1. hydroxylated α-cristobalite SiO<sub>2</sub>(101) (single silanols, 4.9 OH/nm²), reaction O-H* + Nb(OEt)5 → O-Nb(OEt)4* + EtOH (first ligand exchange), 1.63 nm² cell: HSE06-D3(BJ)//r2SCAN+rVV10 (remark: not checked against measurements) E<sub>ads</sub> before reaction (negative = bound) -1.55 eV, ΔE<sub>rxn</sub> (separated reactants → separated products) -1.07 eV, final-state energy with the by-product desorbed, referenced to the isolated reactants (best site found) -1.40 eV, relative energy of the adsorbed product state before desorption (separated reactants = 0) -1.95 eV, energy change on desorption of the product molecule (adsorbed → gas) 0.88 eV